Ca4Au3Sb (Im-3m) by r²SCAN+rVV10 → shear modulus 32 GPa, Young's modulus 81 GPa
In₄Cs₂O₇ (#162) by r²SCAN+rVV10 → shear modulus 43 GPa, Young's modulus 115 GPa
Ta2Ni3Se8 (Pbam) by r2SCAN → shear modulus 25 GPa, Young's modulus 59 GPa
TlRbTe (#62) by r²SCAN+U → shear modulus 5 GPa, Young's modulus 13 GPa
Pr₂C₃N₆ (#12) by r²SCAN+rVV10 → shear modulus 34 GPa, Young's modulus 92 GPa
brannerite-type V₂MnO₆ by r²SCAN+U → shear modulus 46 GPa, Young's modulus 115 GPa
AlZn₃Nb₂ (#194) by r2SCAN → shear modulus 103 GPa, Young's modulus 253 GPa
Bi₄AuRh (#123) by r²SCAN+rVV10 → shear modulus 23 GPa, Young's modulus 64 GPa
BiAgPd₂ (#225) by r2SCAN → shear modulus 24 GPa, Young's modulus 68 GPa
CuHf₂Si₂ (#12) by r2SCAN → shear modulus 101 GPa, Young's modulus 250 GPa
Sn₂TeS (#6) by r²SCAN+rVV10 → shear modulus 18 GPa, Young's modulus 44 GPa
Zr₄HfN₅ (#166) by PBEsol → shear modulus 167 GPa, Young's modulus 416 GPa
Ga₂SrSb₂O₇ (#155) by r2SCAN → shear modulus 17 GPa, Young's modulus 46 GPa
YNaS₂ (#166) by r²SCAN+rVV10 → shear modulus 35 GPa, Young's modulus 86 GPa
Ta₂Zn₄O₉ (#165) by r2SCAN → shear modulus 57 GPa, Young's modulus 155 GPa
GaInPd₂ (#194) by r2SCAN → shear modulus 45 GPa, Young's modulus 122 GPa